{"formula": "Ni6AgErO8", "sg": "R-3, no. 148", "xc": "PBE+U", "remark": "4f levels left out", "calculated band gap on the k-point mesh, which may exceed the true gap (0 if below 0.1 eV) [eV]": 1.14}
{"formula": "BiMn2Lu2O7", "sg": "Cmc21, no. 36", "xc": "PBE+U", "calculated band gap on the k-point mesh, which may exceed the true gap (0 if below 0.1 eV) [eV]": 0.00}
{"formula": "Mn2KF7", "sg": "Cmmm, no. 65", "xc": "DFT-r2SCAN", "calculated band gap on the k-point mesh, which may exceed the true gap (0 if below 0.1 eV) [eV]": 0.72}
{"formula": "Mn2Mo2KO10", "sg": "C2/m, no. 12", "xc": "PBE+U", "calculated band gap on the k-point mesh, which may exceed the true gap (0 if below 0.1 eV) [eV]": 0.23}
{"formula": "Sn2Cr2O7", "sg": "I41/amd, no. 141", "xc": "PBE+U", "calculated band gap on the k-point mesh, which may exceed the true gap (0 if below 0.1 eV) [eV]": 1.22}
{"formula": "Cr7Ti3Si6", "sg": "P-62m, no. 189", "xc": "DFT-PBE", "calculated band gap on the k-point mesh, which may exceed the true gap (0 if below 0.1 eV) [eV]": 0.00}
{"formula": "Co5Mn12Gd2", "sg": "R-3m, no. 166", "xc": "PBE+U", "calculated band gap on the k-point mesh, which may exceed the true gap (0 if below 0.1 eV) [eV]": 0.00}
{"formula": "K2Na6Mn5O10", "sg": "Cm", "xc": "DFT-r2SCAN", "calculated band gap on the k-point mesh, which may exceed the true gap (0 if below 0.1 eV) [eV]": 0.15}
{"formula": "Li2CoVF7", "sg": "Imma", "xc": "PBE+U", "calculated band gap on the k-point mesh, which may exceed the true gap (0 if below 0.1 eV) [eV]": 2.34}
{"formula": "WMnBi3O9", "sg": "P21, no. 4", "xc": "DFT-r2SCAN", "calculated band gap on the k-point mesh, which may exceed the true gap (0 if below 0.1 eV) [eV]": 1.03}
{"formula": "Ni3MnGe2", "sg": "Pnma, no. 62", "xc": "DFT-PBE", "calculated band gap on the k-point mesh, which may exceed the true gap (0 if below 0.1 eV) [eV]": 0.00}
{"formula": "MnRu2Ca3O9", "sg": "P1, no. 1", "xc": "PBE+U", "calculated band gap on the k-point mesh, which may exceed the true gap (0 if below 0.1 eV) [eV]": 0.34}
{"formula": "BaMn2Al9", "sg": "C2/c", "xc": "DFT-PBE", "calculated band gap on the k-point mesh, which may exceed the true gap (0 if below 0.1 eV) [eV]": 0.00}
{"formula": "FeMn5O8", "sg": "Cm, no. 8", "xc": "DFT-r2SCAN", "calculated band gap on the k-point mesh, which may exceed the true gap (0 if below 0.1 eV) [eV]": 0.49}
{"formula": "Cr3La2Na2O10", "sg": "Immm, no. 71", "xc": "DFT-r2SCAN", "calculated band gap on the k-point mesh, which may exceed the true gap (0 if below 0.1 eV) [eV]": 0.00}
{"formula": "In2V4O9", "sg": "C2/m, no. 12", "xc": "DFT-r2SCAN", "calculated band gap on the k-point mesh, which may exceed the true gap (0 if below 0.1 eV) [eV]": 0.00}
{"formula": "CuPrEuS3", "sg": "Pnma, no. 62", "xc": "PBE+U", "remark": "4f levels left out", "calculated band gap on the k-point mesh, which may exceed the true gap (0 if below 0.1 eV) [eV]": 0.83}
{"formula": "ZrFeCsO4", "sg": "Imm2, no. 44", "xc": "DFT-r2SCAN", "calculated band gap on the k-point mesh, which may exceed the true gap (0 if below 0.1 eV) [eV]": 2.89}
{"formula": "In2FeO4", "sg": "Imma, no. 74", "xc": "PBE+U", "calculated band gap on the k-point mesh, which may exceed the true gap (0 if below 0.1 eV) [eV]": 0.00}
{"formula": "FeLu3B7", "sg": "Cmcm, no. 63", "xc": "DFT-PBE", "calculated band gap on the k-point mesh, which may exceed the true gap (0 if below 0.1 eV) [eV]": 0.00}
{"formula": "MnCrY2O6", "sg": "P21/c, no. 14", "xc": "DFT-r2SCAN", "calculated band gap on the k-point mesh, which may exceed the true gap (0 if below 0.1 eV) [eV]": 0.81}
{"formula": "GaNiTl2F7", "sg": "Imma, no. 74", "xc": "DFT-r2SCAN", "calculated band gap on the k-point mesh, which may exceed the true gap (0 if below 0.1 eV) [eV]": 3.08}
{"formula": "CrSm3BeS7", "sg": "P63, no. 173", "xc": "DFT-PBE", "remark": "4f levels left out", "calculated band gap on the k-point mesh, which may exceed the true gap (0 if below 0.1 eV) [eV]": 1.16}
{"formula": "Pt2NiP2O10", "sg": "P21/c, no. 14", "xc": "PBE+U", "calculated band gap on the k-point mesh, which may exceed the true gap (0 if below 0.1 eV) [eV]": 0.50}
{"formula": "FeMn2Na3O6", "sg": "P-1, no. 2", "xc": "DFT-r2SCAN", "calculated band gap on the k-point mesh, which may exceed the true gap (0 if below 0.1 eV) [eV]": 0.84}
{"formula": "RbNiSO4", "sg": "P21", "xc": "DFT-r2SCAN", "calculated band gap on the k-point mesh, which may exceed the true gap (0 if below 0.1 eV) [eV]": 1.34}
{"formula": "MnTl2SiO5", "sg": "P4/nmm, no. 129", "xc": "DFT-r2SCAN", "calculated band gap on the k-point mesh, which may exceed the true gap (0 if below 0.1 eV) [eV]": 0.00}
{"formula": "MnCr7O12", "sg": "R-3, no. 148", "xc": "DFT-r2SCAN", "calculated band gap on the k-point mesh, which may exceed the true gap (0 if below 0.1 eV) [eV]": 0.00}
{"formula": "GaFeMgO4", "sg": "Ccc2, no. 37", "xc": "DFT-r2SCAN", "calculated band gap on the k-point mesh, which may exceed the true gap (0 if below 0.1 eV) [eV]": 1.26}
{"formula": "Ti7FeRb3O17", "sg": "Cm, no. 8", "xc": "DFT-r2SCAN", "calculated band gap on the k-point mesh, which may exceed the true gap (0 if below 0.1 eV) [eV]": 1.40}
{"formula": "RbK3VO4", "sg": "P-1", "xc": "DFT-r2SCAN", "calculated band gap on the k-point mesh, which may exceed the true gap (0 if below 0.1 eV) [eV]": 0.48}
{"formula": "CrSrNaO3", "sg": "Cmce, no. 64", "xc": "PBE+U", "calculated band gap on the k-point mesh, which may exceed the true gap (0 if below 0.1 eV) [eV]": 0.82}